First-principles data

| Formula | Space group | Functional | Volume per atom [Å³ per atom] |
|---|---|---|---|
| Br2 Sn1 | Pnma | r2SCAN+rVV10 | 31.2 |
| Al1 Cs1 H2 | Cmcm | r2SCAN meta-GGA | 23.9 |
| C1 K2 N2 | I4/mmm | r2SCAN+rVV10 | 17.9 |
| La1 P1 S4 Th2 | P2₁/c | r2SCAN+rVV10 | 23.6 |